| Compound | Space group | Case | Functional | Remark | Result |
|---|---|---|---|---|---|
| SrAu | #166 | - | PBEsol | - | formation energy -0.57 eV/atom |
| MgTi2C | R-3m | - | PBEsol | - | density of states within about 0.2 eV of the Fermi level 0.550 states/eV per atom; mean Fermi velocity 2.568 10⁵ m/s; Drude plasma energy (mean over directions) 2.791 eV; Drude plasma energy (along c) 2.439 eV; resistivity times mean free path, ρλ (mean over directions) 21.42 10⁻¹⁶ Ω m²; resistivity times mean free path, ρλ (in the basal plane) 18.88 10⁻¹⁶ Ω m² |
| KBrCl₂ | #166 | - | AFQMC | - | cohesive energy 2.382 eV/atom |
| Hg₃S₂Se | #71 | on the lattice of Cd3S2Se | MACE-MPA-0 (machine-learned potential) | without LO-TO splitting | highest zone-center phonon 213 cm-1 |
| AgMn2InTe4 | I-42m | -0.75% biaxial strain in the (001) plane | MACE-MPA-0+D3(BJ) (machine-learned potential) | - | lowest optical phonon at the zone centre (negative if imaginary) 35.21 cm⁻¹ |
| Sc₄Se₃Te₃ | #8 | - | HSE06+D3 | - | density 4.919 g/cm³; mean distance to the nearest neighbour 2.754 Å; lattice constant a 20.05 Å; lattice constant b 3.959 Å; lattice constant c 6.846 Å; β of the conventional cell 96.64 ° |
| In₂Al₂N₃As | #25 | - | PBEsol | - | density of states within about 0.2 eV of the Fermi level 0.116 states/eV per atom |
| RbN₃ | #123 | - | HSE06 | - | calculated smallest direct gap 5.062 eV |
| Ta₆PdSb | #200 | - | r²SCAN | - | density 15.28 g/cm³; mean distance to the nearest neighbour 2.675 Å; lattice constant a 5.227 Å; mean distance from the Ta site to its 14 nearest neighbours 3.037 Å |
| MgLaMn₂Al | #119 | - | PBEsol | - | density 5.303 g/cm³; mean distance to the nearest neighbour 2.476 Å; lattice constant a 4.274 Å; lattice constant c 10.28 Å; mean distance from the Mn site to its 5 nearest neighbours 2.525 Å |
| LaBN2 | R-3m | -0.75% biaxial strain in the (10-10) plane | r²SCAN | - | energy relative to the unstrained cell 1.300 meV/atom; mean in-plane stress, positive in tension -1.468 GPa |
| LaRu₂Si₂B | #123 | - | PBEsol | - | resistivity times mean free path, ρλ (in the basal plane) 20.88 10⁻¹⁶ Ω m²; resistivity times mean free path, ρλ (along c) 11.57 10⁻¹⁶ Ω m²; Poisson's ratio (Hill average) 0.236; longitudinal speed of sound in a polycrystal 6.693 km/s; transverse speed of sound in a polycrystal 3.932 km/s; elastic Debye temperature 522.8 K |
| Cs₃NaMoWO₈ | #156 | - | HSE06 | - | calculated band gap 6.20 eV |
| TaOI₃ | #12 | - | r2SCAN+D3(BJ) | - | volume 31.4 Å³/atom |
| HfZr3P4 | Pm-3m | - | PET-OMAD-S (machine-learned potential) | without LO-TO splitting | highest zone-center phonon 355 cm-1 |
| TiBiS₂ | #187 | on the lattice of TiBiSe2 | HSE06 | - | lowest optical phonon at the zone centre (negative if imaginary) -69.78 cm⁻¹ |
| Sc4P3S | Cmmm | - | rMS-RPBEl | - | density of states within about 0.2 eV of the Fermi level 0.209 states/eV per atom |
| SnSiGe2 | P3m1 | +3% biaxial strain in the (0001) plane | r²SCAN | - | lattice constant a 4.232 Å; lattice constant c 6.764 Å; density 4.624 g/cm³; mean distance to the nearest neighbour 2.531 Å; shortest distance from Si to its first shell of neighbours 2.546 Å; longest distance from Si to its first shell of neighbours 2.619 Å |
| Cu2GeTe3 | Imm2 | -2.25% uniaxial strain along [001] | r²SCAN | - | density of states within about 0.2 eV of the Fermi level 0.165 states/eV per atom; energy relative to the unstrained cell 1.723 meV/atom; uniaxial stress, positive in tension -0.870 GPa |
| VMoSb₄ | #8 | - | PBEsol | - | lowest optical phonon at the zone centre (negative if imaginary) 92.52 cm⁻¹ |
| TiTaInC | #187 | - | HSE06 | - | calculated band gap 0.00 eV |
| Sn₂Si₃C₃ | #6 | +0.5% biaxial strain in the (100) plane | PBEsol | - | density of states within about 0.2 eV of the Fermi level 0.192 states/eV per atom; energy relative to the unstrained cell 0.476 meV/atom; mean in-plane stress, positive in tension 0.980 GPa |
| Pb₂CdSnSe₄ | #160 | - | HSE06 | - | calculated band gap 0.57 eV |
| BaNbNO₂ | #99 | - | optB88-vdW | - | volume 14.9 Å³/atom |